DFT results

A Ni atom occupying an Al lattice site in α-alumina (charge -1, spin 1, about C3 symmetry, nucleus: Ni with 6 O at 1.98 to 2.07 Å, part of the defect and with the most spin) was studied in DD-PBE0 on HSE06 geometries (remark: transition-metal guests' couplings missed their lab check; the orbital term is left out, and may be large), where its b(⁶¹Ni) (A∥ = a$_{iso}$ + 2b) equals 2.45 MHz.